HISS gives a regular C-C bond with added 2 F near the interface of SiO2 on the polar faces of 4H-SiC (model 4) (1.1 Å into the 4H-SiC from interface 1, the Si face, (0001), of 4H-SiC against SiO2) (remark: one site in one model; the passivant doesn't stay bonded at the defect; the defect moves or rebonds away from this site; the same calculation in HSE06 missed its lab check) a transition level above valence band of 4H-SiC (+2/+1) of 0.34 eV, a transition level above valence band of 4H-SiC (+1/0) of 0.45 eV and a transition level above valence band of 4H-SiC (0/-2) of 2.21 eV.